DFT results

According to DFT (PBEsol), the band of the torsion of OH bonded to Hf (the lower in wavenumber of 2 such; one mode per cell) at the reacting site before the step O-Hf(C5H5)(OH)2* + H2O → O-Hf(OH)3* + CpH (earlier: HfCp(NMe2)3 binds at O-H and loses NMe2 as HNMe2, then H2O replaces the grafted group's NMe2 with OH, releasing HNMe2 (twice)) on OH-terminated α-cristobalite SiO₂(101) with 4.9 single Si-OH groups per nm² (supercell cross-section 1.6 nm²) (remark: not checked against measurements; less sure, as it couples to atoms that were held) has an IR intensity per cell from the dynamic dipole normal to the surface of 31 km/mol.